Computed values

crystal  system  theory  remark  initial-state ΔBE(In 1s) vs. the In mean in the defect-free film [eV]  change in the atom's initial-state In 1s binding energy on introducing the defect [eV]
indium zinc oxide (amorphous, 2 In per 1 Zn)  In atom (bonded to 6 O; to 5 O without the defect; 2.61 Å from the defect) at interstitial H (charge +1; as a hydroxyl; nearest metals In at 2.6 Å, In at 2.7 Å, In at 3.0 Å, In at 3.1 Å and In at 3.1 Å)  DFT (r2SCAN)  not checked against measurements; a learned potential made the glass; includes a lasting rearrangement of the glass; without the cell's charged background, about 0.2 eV higher per unit of positive charge; with the core hole its sign may differ  0.20  -0.25